First-principles data

When CuCrTiS4 in Imma (+0.5% biaxial strain in the (100) plane) is calculated with DFT (LDA), the average DOS within approximately ±0.4 eV of the Fermi level is 0.327 states/eV per atom, the spin polarization near the Fermi level is 37.02 % and the highest spin moment of any atom is 3.071 μB.
We ran DFT-r2SCAN on trigonal Cr2WHfN4 in P3m1, no. 156 (remark: doubtful) and found that its average DOS within approximately ±0.4 eV of the Fermi level is 0.549 states/eV per atom.
When monoclinic Ta2Nb2V3N7 in C2/m, no. 12 is calculated with DFT-PBEsol, the average DOS within approximately ±0.4 eV of the Fermi level is 0.567 states/eV per atom.
We ran optB88-vdW on hexagonal Ta2NbC3 in P-6m2, no. 187 and found that its average DOS within approximately ±0.4 eV of the Fermi level is 0.445 states/eV per atom.
When tetragonal SrLa2Cu2O6 in I4/mmm, no. 139 is calculated with DFT-PBEsol, the average DOS within approximately ±0.4 eV of the Fermi level is 0.171 states/eV per atom.
We ran DFT (LDA) on tetragonal RbFeH4 in P4/mmm, no. 123 (remark: not the ground state) and found that its average DOS within approximately ±0.4 eV of the Fermi level is 0.820 states/eV per atom and its highest spin moment of any atom is 1.774 μB.
We ran DFT-PBEsol on trigonal ScTaP2 in P-3m1, no. 164 and found that its average DOS within approximately ±0.4 eV of the Fermi level is 0.337 states/eV per atom and its configurational energy relative to the ordered P-6m2 structure containing 30% unlike pairs is 37.41 meV/atom.
When trigonal Nb4S5Se3 in P3m1, no. 156 is calculated with DFT-r2SCAN (remark: doubtful), the average DOS within approximately ±0.4 eV of the Fermi level is 0.673 states/eV per atom.
We ran TPSS on SrCaNi5Zn5 in Cmm2 (-1.5% uniaxial strain along [100]) and found that its average DOS within approximately ±0.4 eV of the Fermi level is 0.530 states/eV per atom, its elastic strain energy is 2.490 meV/atom and its stress along the uniaxial loading direction (positive for tension) is -1.935 GPa.
We ran DFT-PBE on orthorhombic ReBiO4 in Cmcm, no. 63 (uniaxially strained by -2% along [001]) and found that its average DOS within approximately ±0.4 eV of the Fermi level is 0.228 states/eV per atom.
We ran DFT-PBE on monoclinic PdNi7Ge4Si4 in Pm, no. 6 ((001) biaxial strain, ε = +2.25%) and found that its average DOS within approximately ±0.4 eV of the Fermi level is 0.352 states/eV per atom and its avg. in-plane stress (+ = tension) is 3.374 GPa.
When monoclinic HfTaNb5N7 in Cm, no. 8 is calculated with DFT-PBE, the average DOS within approximately ±0.4 eV of the Fermi level is 0.350 states/eV per atom.
We ran PBE+D3(BJ) on TaNbW2S8 in Pmm2 (+3% biaxial strain in the (010) plane) (remark: doubtful) and found that its average DOS within approximately ±0.4 eV of the Fermi level is 0.401 states/eV per atom.
When trigonal Ta2NbMoCo8 in P3m1, no. 156 is calculated with DFT-PBEsol, the average DOS within approximately ±0.4 eV of the Fermi level is 1.502 states/eV per atom, the spin polarization near the Fermi level is -10.50 % and the highest spin moment of any atom is 1.028 μB.
We ran DFT (LDA) on monoclinic TiPt3SSe7 in Pm, no. 6 (uniaxially strained by +1.6% along [010]) and found that its average DOS within approximately ±0.4 eV of the Fermi level is 0.242 states/eV per atom.
When orthorhombic TiHf2NbO8 in Pmmm, no. 47 ((100) plane strained biaxially by +2.4%, remaining dimensions unchanged) is calculated with DFT-PBEsol (remark: doubtful), the average DOS within approximately ±0.4 eV of the Fermi level is 0.280 states/eV per atom, the spin polarization near the Fermi level is 25.84 % and the elastic strain energy is 18.75 meV/atom.
When orthorhombic VMoCo2Si2 in Pmn21, no. 31 ((001) biaxial strain, ε = +0.75%) is calculated with DFT-PBEsol, the average DOS within approximately ±0.4 eV of the Fermi level is 0.748 states/eV per atom, the elastic strain energy is 1.826 meV/atom and the avg. in-plane stress (+ = tension) is 3.166 GPa.
When monoclinic Hf5ZrN6 in C2/m, no. 12 is calculated with DFT-r2SCAN, the average DOS within approximately ±0.4 eV of the Fermi level is 0.289 states/eV per atom.
We ran GFN1-xTB (tight binding) on trigonal NbW2MoS8 in P3m1, no. 156 ((0001) biaxial strain, ε = +0.8%) and found that its average DOS within approximately ±0.4 eV of the Fermi level is 0.255 states/eV per atom, its elastic strain energy is 1.455 meV/atom and its avg. in-plane stress (+ = tension) is 1.578 GPa.
We ran DFT-PBEsol on rhombohedral Ti7CN6 in R-3m, no. 166 (uniaxially strained by -1.2% along [1-100]) and found that its average DOS within approximately ±0.4 eV of the Fermi level is 0.374 states/eV per atom, its elastic strain energy is 2.076 meV/atom and its stress along the uniaxial loading direction (positive for tension) is -5.856 GPa.
When SrHfRu2Ge2 in Pmn21 is calculated with LAK, the average DOS within approximately ±0.4 eV of the Fermi level is 0.542 states/eV per atom.
When AlB2Sb3 in P3m1 is calculated with DFT-r2SCAN, the average DOS within approximately ±0.4 eV of the Fermi level is 0.326 states/eV per atom.
We ran DFT (LDA) on WGeSi in Cm (+1.6% uniaxial strain along [001]) and found that its average DOS within approximately ±0.4 eV of the Fermi level is 0.212 states/eV per atom.
When trigonal ReW2O9 in P-3m1, no. 164 (uniaxially strained by -2% along [11-20]) is calculated with SCAN, the average DOS within approximately ±0.4 eV of the Fermi level is 0.140 states/eV per atom, the elastic strain energy is 4.330 meV/atom and the stress along the uniaxial loading direction (positive for tension) is -4.936 GPa.
When orthorhombic Mo3ReS8 in Imm2, no. 44 ((010) biaxial strain, ε = +1.5%) is calculated with GFN1-xTB (tight binding) (remark: doubtful: it relaxed to a cell whose proportions differ from the given one's by over 8%), the average DOS within approximately ±0.4 eV of the Fermi level is 0.231 states/eV per atom, the elastic strain energy is 4.339 meV/atom and the avg. in-plane stress (+ = tension) is 2.590 GPa.
When LaFe4Sb12 in Im-3 (+2.25% biaxial strain in the (111) plane) is calculated with PW91, the average DOS within approximately ±0.4 eV of the Fermi level is 0.370 states/eV per atom.
We ran DFT-PBEsol on hexagonal TaMn6Al3As3 in P-6m2, no. 187 ((0001) biaxial strain, ε = -1.2%) and found that its average DOS within approximately ±0.4 eV of the Fermi level is 0.719 states/eV per atom, its spin polarization near the Fermi level is 11.93 %, its highest spin moment of any atom is 1.897 μB, its elastic strain energy is 5.263 meV/atom and its avg. in-plane stress (+ = tension) is -5.066 GPa.
When monoclinic W5Mo2C7 in Cm, no. 8 is calculated with DFT-r2SCAN, the average DOS within approximately ±0.4 eV of the Fermi level is 0.158 states/eV per atom.
When Re3MoS5Se3 in Pm is calculated with AM05, the average DOS within approximately ±0.4 eV of the Fermi level is 0.370 states/eV per atom.
When monoclinic WMo3SeTe7 in Pm, no. 6 is calculated with r2SCAN+rVV10, the average DOS within approximately ±0.4 eV of the Fermi level is 0.264 states/eV per atom.
We ran DFT-PBE on WMoIrO9 in P4mm and found that its average DOS within approximately ±0.4 eV of the Fermi level is 0.316 states/eV per atom.
When trigonal HfTaMoC3 in P-3m1, no. 164 is calculated with DFT-r2SCAN, the average DOS within approximately ±0.4 eV of the Fermi level is 0.336 states/eV per atom.